First-principles data

Crystal; Theory; d(V-I), centre to ligand [Å]; Intrinsic atomic orbital (IAO) charge of the central V atom [e]; Central-atom V charge from Bader charge analysis [e]
gaseous VI; PBE0-D3(BJ); 2.577; 0.55; 0.64